Calculated properties

Within SevenNet-l3i5 (machine-learned potential), Sr3NiFe2O6 (space group P4/mmm) (remark: without LO-TO splitting) is found to have an ω$_{max}$(Γ) of 406 cm⁻¹. Hf2ZrTiSe8 (space group P-3m1) (-2.4% biaxial strain in the (0001) plane) was studied in r²SCAN+D3(BJ) (remark: doubtful: the gap is so narrow that the bands may be crossed or inverted), where its calculated energy band gap equals 0.04 eV. Experiment gives CdO (Fm-3m) a formation enthalpy of -60.86 kcal/mol (cubic, 298 K). cubic CdO (space group Fm$\bar{3}$m) was studied in PBE, where its ΔE$_f$ equals -1.02 eV/atom. In experiments on CoFe2O4 (Fd-3m), the saturation moment per atom is 0.529 μB (spinel). cubic spinel CoFe$_2$O$_4$ was studied in PBE, where its net magnetic moment μ equals 0.70 μB/atom.